DFT results

crystal	system	functional	remark	result
O-site vacancy in amorphous quaternary In–Ga–Zn–O, In:Ga:Zn = 5:1:3	168-atom sample no. 5	HSE06 (relaxed in HSE06) + transition-state theory with r2SCAN prefactors	a learned potential made the glass; not checked against measurements	E_a of defect diffusion in charge state +2, 100–400 °C 1.44 eV; Arrhenius pre-exponential of the diffusivity as log10(D_0 in cm²/s), q = +2, T = 100–400 °C -0.9
interstitial H in amorphous In-Ga oxide (In:Ga = 1:5)	180-atom sample no. 8	HSE06 (relaxed in HSE06) + transition-state theory with r2SCAN prefactors	a learned potential made the glass; the activation energy is too high, to judge by measurements	E_a of defect diffusion in charge state +1, 100–400 °C 1.30 eV; Arrhenius pre-exponential of the diffusivity as log10(D_0 in cm²/s), q = +1, T = 100–400 °C -0.7
V_O in a-Ga-Zn-O (Ga:Zn = 1:1)	162-atom sample no. 2	HSE06 (relaxed in HSE06) + transition-state theory with r2SCAN prefactors	a learned potential made the glass; not checked against measurements; corrected for the glass's own relaxation	E_a of defect diffusion in charge state +2, 100–400 °C 1.75 eV; Arrhenius pre-exponential of the diffusivity as log10(D_0 in cm²/s), q = +2, T = 100–400 °C -2.1
interstitial H in amorphous In-Ga-Zn oxide (In:Ga:Zn = 1:1:2)	162-atom sample no. 5	r2SCAN + transition-state theory	a learned potential made the glass; the activation energy is too high, to judge by measurements	E_a of defect diffusion in charge state +1, 100–400 °C 1.28 eV; Arrhenius pre-exponential of the diffusivity as log10(D_0 in cm²/s), q = +1, T = 100–400 °C -1.4
O-site vacancy in amorphous quaternary In–Ga–Zn–O, In:Ga:Zn = 3:1:1	168-atom sample no. 1	DD-PBE0 + transition-state theory with r2SCAN prefactors	a learned potential made the glass; not checked against measurements	E_a of defect diffusion in charge state +2, 100–400 °C 1.52 eV; Arrhenius pre-exponential of the diffusivity as log10(D_0 in cm²/s), q = +2, T = 100–400 °C 0.0
V_O in a-Ga-Zn-O (Ga:Zn = 2:1)	168-atom sample no. 8	r2SCAN + transition-state theory	a learned potential made the glass; not checked against measurements; corrected for the glass's own relaxation	E_a of defect diffusion in charge state +2, 100–400 °C 1.42 eV; Arrhenius pre-exponential of the diffusivity as log10(D_0 in cm²/s), q = +2, T = 100–400 °C -2.3
interstitial H in amorphous InGaZnO4 (cooled at 270 K/ps)	168-atom sample no. 2	r2SCAN + transition-state theory	a learned potential made the glass; the activation energy is too high, to judge by measurements	E_a of defect diffusion in charge state +1, 100–400 °C 1.49 eV; Arrhenius pre-exponential of the diffusivity as log10(D_0 in cm²/s), q = +1, T = 100–400 °C -1.3
a-In-Ga-Zn-O (In:Ga:Zn = 1:4:1) containing an H_i defect	174-atom sample no. 5	HISS + transition-state theory with r2SCAN prefactors	a learned potential made the glass; the activation energy is too high, to judge by measurements; the highest saddle's energy is only estimated	E_a of defect diffusion in charge state +1, 100–400 °C 1.63 eV; Arrhenius pre-exponential of the diffusivity as log10(D_0 in cm²/s), q = +1, T = 100–400 °C -1.0